Na12K17 [I-43m, No. 217] by DFT (r2SCAN) → compression modulus 5 GPa
ReScMgN4 [Imma, No. 74] by DFT (r2SCAN) → compression modulus 183 GPa
Ga2Ru5Zr2 [Cmcm, No. 63] by DFT (r2SCAN) → compression modulus 211 GPa
Cs2FeO4 [Pnma] by r²SCAN+U → compression modulus 26 GPa